HfTi2Si2 (space group I4/mmm), ε_biax = +1.2% in the (110) plane by DFT (PBE) -> density of states N(E) averaged over approximately EF ± 0.2 eV 0.695 states/eV per atom, E_strained − E_unstrained 3.805 meV/atom, average of the two in-plane principal stresses (tension taken as positive) 3.188 GPa
magnesium plumbide (space group Fm-3m), uniaxial strain ∥ [001]: -1.5% by WC+SOC -> density of states N(E) averaged over approximately EF ± 0.2 eV 0.146 states/eV per atom
tetragonal rutile vanadium dioxide, constrained to the TiO2 lattice by r2SCAN meta-GGA -> density of states N(E) averaged over approximately EF ± 0.2 eV 0.489 states/eV per atom, spin polarisation in the vicinity of the Fermi level 100 %, highest spin magnetic moment among all atomic sites 1.148 μ_B
SrCd2Ge2 (space group I4/mmm) by PBEsol+D3(BJ) -> density of states N(E) averaged over approximately EF ± 0.2 eV 0.404 states/eV per atom
Cd3B2Pb3C2 (space group P-6m2), 4 GPa by DFT (PBE) -> density of states N(E) averaged over approximately EF ± 0.2 eV 0.380 states/eV per atom
CoAgZn2 (space group P4/mmm) by DFT (PBE) (remark: doubtful) -> density of states N(E) averaged over approximately EF ± 0.2 eV 0.522 states/eV per atom
LiZr2S4 (space group C2/m) by r2SCAN meta-GGA -> density of states N(E) averaged over approximately EF ± 0.2 eV 0.341 states/eV per atom
NbRuB (space group P-62m) by r2SCAN meta-GGA -> density of states N(E) averaged over approximately EF ± 0.2 eV 0.614 states/eV per atom
IrPt (space group R-3m) by DFT (PBEsol) -> density of states N(E) averaged over approximately EF ± 0.2 eV 1.308 states/eV per atom, Fermi velocity averaged over the Fermi surface 4.905 10⁵ m/s, ΔE (vs. Cmmm phase) -143.6 meV/atom
BaSrRu2O6 (space group Imm2) by DFT (PBEsol) -> density of states N(E) averaged over approximately EF ± 0.2 eV 0.477 states/eV per atom, spin polarisation in the vicinity of the Fermi level -12.54 %, highest spin magnetic moment among all atomic sites 0.919 μ_B
YAg3B (space group Pm-3m) by DFT (PBEsol) -> density of states N(E) averaged over approximately EF ± 0.2 eV 0.397 states/eV per atom, Voigt–Reuss–Hill shear modulus 33.78 GPa, E_Hill 92.21 GPa, C11 220.9 GPa, C12 60.18 GPa, C44 17.20 GPa
CoNiCu (space group I4mm), -0.5% uniaxial strain along [110] by DFT (PBEsol) -> density of states N(E) averaged over approximately EF ± 0.2 eV 0.867 states/eV per atom, Fermi velocity averaged over the Fermi surface 3.274 10⁵ m/s, spin polarisation in the vicinity of the Fermi level -63.25 %, highest spin magnetic moment among all atomic sites 1.665 μ_B, E_strained − E_unstrained 0.126 meV/atom, uniaxial stress (+ tensile, − compressive) -0.754 GPa